Simulation summary

PBE predicts that Ca3MgTe8 in R-3 (remark: doubtful: it includes the strain energy of another functional's geometry) has an energy of mixing from MgTe2 and CaTe2 in the Pa-3 structure of 4.365 meV/atom.